First-principles data

r²SCAN gives Sr5Zr3F22 [P21212, no. 18] an elastic stiffness constant C44 of 54.9 GPa, an elastic stiffness constant C55 of 32.9 GPa and an elastic stiffness constant C66 of 35.2 GPa.
r²SCAN predicts that NaLiBaGeS4 [I-4, no. 82] has a germanium electric field gradient (V_zz) of 0.86 ×10²¹ V/m², an EFG asymmetry parameter η at the Ge site of 0.00, an absolute value of eQV_zz/h at the germanium nucleus of 4.06 MHz, a maximum germanium nuclear quadrupole resonance (NQR) frequency of 0.677 MHz, a sulfur electric field gradient (V_zz) of 14.1 ×10²¹ V/m² and an EFG asymmetry parameter η at the S site of 0.09.
r²SCAN predicts that SrNiPdSi2 [I-4m2, no. 119] has a volume-specific absorption cross-section σ_abs/V of a small sphere in H₂O (400–700 nm) of 26 μm²/μm³ and a volume-specific absorption cross-section σ_abs/V of a small sphere in H₂O (700–1350 nm) of 7.9 μm²/μm³.
r²SCAN predicts that LaAgAs [P63/mmc, no. 194] has a DOS at E_F of 0.81 per eV per atom.
r2SCAN+rVV10 gives Y3SeBr4Cl3 [P3m1] an average net Bader charge per Y atom of 2.08 e, an average net Bader charge per Se atom of -1.18 e, an average net Bader charge per Br atom of -0.71 e and an average net Bader charge per Cl atom of -0.74 e.
r2SCAN+rVV10 gives Na4La3BiS8 [R-3m, no. 166] a 5d-projected electron count per La site in the occupied bands of 1.8, a 4f-projected electron count per La site in the occupied bands of 0.2, an occupied La 4f band center relative to the valence band maximum of -0.92 eV, a 6s-projected electron count per Bi site in the occupied bands of 2.0, an occupied Bi 6s band center relative to the valence band maximum of -9.41 eV and a 6p-projected electron count per Bi site in the occupied bands of 2.1.
r²SCAN gives LaRh2Sb2 [P4/nmm, no. 129] a calculated band gap of 0.0 eV.
r²SCAN gives Ca3Mg7Sn4 [C2/m, no. 12] an imaginary part of the dielectric constant due to interband transitions at 0.5 eV of 26, an imaginary part of the dielectric constant due to interband transitions at 0.75 eV of 28, an imaginary part of the dielectric constant due to interband transitions at 1 eV of 21, an imaginary part of the dielectric constant due to interband transitions at 1.25 eV of 24, an imaginary part of the dielectric constant due to interband transitions at 1.5 eV of 26 and an imaginary part of the dielectric constant due to interband transitions at 2 eV of 25.
r²SCAN predicts that Sr2CuGe2O7 [P-421m] has a max. atomic-sphere spin moment m_s of 0.69 μB, an avg. spin splitting (VBM − 1 eV to VBM) of 0.003 eV and an average spin splitting in the lowest 1 eV of unoccupied states of 0.00 eV.
r2SCAN+rVV10 predicts that Ba2VS4 [P21/m, no. 11] has an effective hole mass 17° away from the [10−1] direction of 6.0 m_0, a b-axis hole effective mass of 7.3 m_0 and a m*_h (∥ [101]) of 13 m_0.
r2SCAN+U gives Li4CoFe3(PO4)4 [Pm] an electron effective mass along [010] of 15 m_0.
r²SCAN predicts that TiMn3Pd12 [P4/mmm, no. 123] has a DOS at E_F of 0.67 per eV per atom.